formula	space group	case	theory	remark	energy of substitution [eV]
cubic PuPt₅	F4̄3m	substitutional gold on the platinum site (6-fold site), site fraction 1/20	DFT-PBEsol	not the ground state	0.4
hexagonal CaPt₄Ga₆	P6̄m2	substitutional aluminum on the gallium site (5-fold site), site fraction 1/18	SevenNet-0 (machine-learned potential)	-	-0.6